LAK run on V_O in TiN(001)/a-HfO2/TiN(001) with 5.2 additional O/nm², in a-HfO2, 4.2 Å from the outermost atomic plane of the electrode at interface 1, coordinated by 4 Hf, 8.6×10¹³ cm⁻² (remark: one site in one model) finished: Bader electron transfer from the defect to the electrode = 0.74
DFT-HSE06 run on β-Ga2O3, point defect P_O, charge +2, spin 1/2, on the O site with 3 Ga at a mean 1.91 Å, about C1 symmetry, nucleus: Ga with 5 O at 1.92 to 2.09 Å and 1 P at 2.38 Å, 2.38 Å from the atom with the most spin (remark: this charge is never the stable one) finished: e²qQ/h for ⁶⁹Ga = -15.8 MHz, asymmetry parameter η = 0.49, net unpaired spin inside the atomic Voronoi polyhedron = 0.042 electrons, s contribution to the site's PAW-sphere spin magnetisation = 0.008 electrons, l = 1 component of the spin population in the atom's PAW sphere = 0.014 electrons, atomic d spin population ρ_d (PAW sphere) = 0.009 electrons
r2SCAN+rVV10 run on freestanding anatase (I41/amd) TiO2 (101) slab with 4 cation layers, 2×1 surface unit cell, area 39 Å², NH3 adsorbed on both sides, 1 on each (remark: not checked against measurements; sensitive to the arrangement of H) finished: percentage change from bulk in the separation of cation layers 1 and 2 (labelled from the surface whose vacuum level is higher) = 0.2 %, percentage change from bulk in the separation of cation layers 2 and 3 (labelled from the surface whose vacuum level is higher) = -0.5 %, percentage change from bulk in the separation of cation layers 3 and 4 (labelled from the surface whose vacuum level is higher) = 0.2 %
DFT (LDA) run on wurtzite AlN with Zn on 4.17% of the cation sites and Si on 4.17% of the cation sites, stress-free, one quasi-random Al44Zn2Si2N48 cell, single domain (remark: not checked against measurements) finished: e33 = 1.59 C/m2, e31 = -0.65 C/m2, e15 = -0.36 C/m2, effective e31 of a clamped film = -1.12 C/m2
r2SCAN+rVV10 run on fully strained (unrelaxed in-plane) epitaxial Nb layer on Ir(100), film thickness 1 ML finished: WF = 4.86 eV, nearest-neighbour distance between first-layer atoms and substrate Ir atoms = 2.79 Å, first-layer Bader charge per atom = 0.53 e, absolute Hirshfeld spin moment per atom of the top layer = 0.00 μB, d-band center (ε_d) of the topmost layer relative to E_F = 0.63 eV
B2GP-PLYP-D3(BJ)//ωB97X-D3(BJ) run on reaction Ta(OH)4(g) + e⁻ → Ta(OH)3⁺(g) + OH⁻(g) + e⁻ (remark: not checked against measurements) finished: thermochemical reaction threshold ΔE(0 K) = 8.92 eV
one-shot HSE06 on r2SCAN+rVV10 orbitals and geometries run on substrate-free Hf0.5Zr0.5O2 film 6 cation layers thick, cut parallel to the (110) plane of the tetragonal P42/nmc crystal, indexing cell 3.6 × 3.6 × 5.2 Å, alternate-plane Hf/Zr order, substitution per face: 2 NH for O per 26 Å² (remark: this method missed its lab check; it may have no barrier to the lower form; sensitive to the arrangement of H; only metastable; the k-mesh can miss a band edge) finished: depth of the bulk valence band maximum below the average of the two surface vacuum levels = 6.78 eV
rev-vdW-DF2 run on CH2C(CH)O on the (10-15) surface of ruthenium finished: smallest bond length between C of the adsorbate and Ru of the surface = 2.10 Å, smallest bond length between H of the adsorbate and Ru of the surface = 1.80 Å, smallest bond length between O of the adsorbate and Ru of the surface = 1.99 Å, longest carbon-hydrogen bond length in the adsorbate = 1.23 Å, longest C–C bond in the adsorbed species = 1.50 Å, r(C–O) within the adsorbate = 1.34 Å
DFT-r2SCAN run on B-doped SiGe (F-43m, 7.3×10²⁰ cm⁻³, 3.12% of Ge sites substituted), chemically ordered alloy, periodic neutral impurities, r2SCAN lattice of the undoped host, spin-orbit coupling neglected (remark: not checked against measurements) finished: hole–dopant scattering potential (rms matrix element × cell volume) for states 0.57 Å⁻¹ apart and 0.34 eV from the band edge = 42 eV Å³
LAK on r2SCAN geometries run on amorphous oxide of In and Ga in the atomic ratio 1:1, Ga atom (bonded to 4 O; 3.70 Å from the defect) at interstitial H (charge -1; as H on metal; nearest metals Ga at 1.6 Å, Ga at 2.0 Å, Ga at 2.8 Å, In at 3.2 Å and In at 3.2 Å) (remark: such values missed their lab check; a learned potential made the glass; usually not the lowest form at this charge) finished: ⁷¹Ga NMR quadrupolar coupling parameter C_Q = 29.8 MHz
r2SCAN with semicore states run on amorphous oxide of In and Zn in the atomic ratio 1:1, O atom (bonded to 1 In and 3 Zn at 1.93 to 2.10 Å), quenched, defect-free, sample ID 1 (remark: such values missed their lab check; a learned potential made the glass) finished: ¹⁷O NMR quadrupolar coupling parameter C_Q = 1.63 MHz
optB88-vdW//rev-vdW-DF2 run on decomposition of chemisorbed or physisorbed N(CH3)2 to surface-bound CH3NCH2 and H on Al/Sc-terminated Al3Sc(111) (remark: not checked against measurements) finished: ΔE_rxn (species adsorbed separately) = -0.45 eV
DD-r2SCAN run on α-quartz SiO2, point defect Ir_Si, μ_tot(q = +2) = 1 μB, μ_tot(q = +1) = 0 μB (remark: the carrier changes its orbital on the way; such barriers missed their lab check, and real ones can be far lower) finished: Marcus barrier for hole capture in charge state +1 = 0.00 eV
r2SCAN-D4//ωB97X-D3(BJ) run on gas-phase dissociation NbO(OMe)2 → Nb(OMe)2 + O (remark: not checked against measurements) finished: bond dissociation energy D_0 = 7.30 eV
B2GP-PLYP-D3(BJ)//ωB97X-D3(BJ) run on gaseous NiCl, name: nickel monochloride (remark: not checked against measurements; spin-contaminated; an electronic state is unsure) finished: adiabatic IE = 8.70 eV
PBEsol (partly with r2SCAN force constants) + T-matrix and Boltzmann transport run on α-Al2O3 [R-3c], Se on O's site, neutral, 1e20 defects/cm³ (remark: the same calculation in r2SCAN missed its lab check) finished: average inverse relaxation time for phonon-defect scattering at 2 THz (force-constant change ΔK only) = 0.79 ns⁻¹, average inverse relaxation time for phonon-defect scattering at 3 THz (force-constant change ΔK only) = 4.6 ns⁻¹, average inverse relaxation time for phonon-defect scattering at 4 THz (force-constant change ΔK only) = 19 ns⁻¹, average inverse relaxation time for phonon-defect scattering at 6 THz (force-constant change ΔK only) = 190 ns⁻¹, average inverse relaxation time for phonon-defect scattering at 8 THz (force-constant change ΔK only) = 170 ns⁻¹, average inverse relaxation time for phonon-defect scattering at 12 THz (force-constant change ΔK only) = 200 ns⁻¹
r2SCAN+rVV10 run on W(110) with 3.5 F per nm² on its terrace, etch step *WOF + *F → WOF2(g) (the W is an adatom, and takes F from the terrace), 1.13 nm² cell (remark: a structure isn't fully relaxed; its electronic state is in doubt; the open-shell product is less sure) finished: zero-point contribution to ΔE_rxn to the separated products = -0.03 eV
transition-state theory on rev-vdW-DF2 on r2SCAN+rVV10 geometries run on a-SiCN:H with 21 at.% H (modeled as Si46N32C26H28), one He atom (remark: not checked against measurements; the glass is a bond-switching model; uncertain by an order of magnitude or more; a real film may be far more permeable) finished: median log10 gas permeability over 5 cells (mol·m⁻¹·s⁻¹·Pa⁻¹, dilute limit, 25 °C) = -25.5, median log10 gas permeability over 5 cells (mol·m⁻¹·s⁻¹·Pa⁻¹, dilute limit, 200 °C) = -21.0, median log10 gas permeability over 5 cells (mol·m⁻¹·s⁻¹·Pa⁻¹, dilute limit, 400 °C) = -18.7
rev-vdW-DF2 with HSE06 band edges run on polar orthorhombic HfO2 [Pca2_1, No. 29], point defect Se_O, 4a site coordinated by 3 Hf and 1 O, average neighbour distance 2.21 Å, with elemental reservoirs (remark: not checked against measurements) finished: formation energy with the Fermi level at midgap = 6.85 eV, q minimizing the formation energy E_f(q) at E_F = E_g/2 above the VBM = 0.00 e
B2GP-PLYP-D3(BJ)//ωB97X-D3(BJ) run on gaseous MoCp2(OH)2⁻, quartet, rearranged, anion of: bis(cyclopentadienyl)dihydroxomolybdenum (remark: a ground state's spin is unsure) finished: doublet-state electronic energy with respect to the quartet state = -0.12 eV
DFT-HSE06 run on diamond cubic Si [Fd-3m, No. 227], vacancy-mediated B diffusion on the Si sublattice, path: the lowest for long-range travel, charge 0 (remark: a rival form or path lies close; the same calculation in r2SCAN missed its lab check) finished: minimum eigenvalue of ΔP_ij = P_ij(saddle) − ⟨P_ij(ground state)⟩, averaged over orientations, P being the elastic dipole tensor (positive for expansion) = -17.2 eV, ΔP_2 (ΔP_1 ≤ ΔP_2 ≤ ΔP_3), principal values of the saddle-point elastic dipole minus the orientation-averaged ground-state dipole, positive = expansive = -5.5 eV, max. principal value of the migration dipole tensor, transition state minus orientational average of the ground state (> 0 for expansion) = 6.3 eV
LAK on r2SCAN geometries run on amorphous multicomponent oxide with In, Ga and Zn cations in a mole ratio of 1:1:4, Zn atom (bonded to 4 O and 1 H; to 4 O without the defect; 1.71 Å from the defect) at an O vacancy holding one H (charge -1; as H on metal; the missing O was bonded to 4 Zn; nearest metals Zn at 1.1 Å, Zn at 1.6 Å, Zn at 2.2 Å, Zn at 3.2 Å and Zn at 3.3 Å) (remark: such values missed their lab check; a learned potential made the glass; metals trap two of the electrons, and in HSE06 such forms are almost never as stable as charge +1; includes a lasting rearrangement of the glass) finished: ⁶⁷Zn NMR quadrupolar coupling parameter C_Q = 17.3 MHz
DFT-r2SCAN run on V_O in a-In-Zn-O (In:Zn = 1:3) (remark: a learned potential made the glass; probably too shallow; leaves out levels buried in the valence band; some of its traps are shallow in r2SCAN, and may ionise in a larger cell) finished: SD over sites of the filled KS defect level, q = 0 = 0.24 eV
DFT-HSE06 run on 4H-SiC [P6_3mc, No. 186], point defect C_i, 4H polytype, charge 0, spin 1, about Cs symmetry, nucleus: C with 4 Si at 1.86 to 1.89 Å, 2.77 Å from the atom with the most spin, mean of 2 alike finished: A_iso(¹³C) = 11.9 MHz, b(¹³C) (where A∥ = a + 2b) = 1.70 MHz, net unpaired spin inside the atomic Voronoi polyhedron = 0.031 electrons, s contribution to the site's PAW-sphere spin magnetisation = 0.004 electrons, l = 1 component of the spin population in the atom's PAW sphere = 0.015 electrons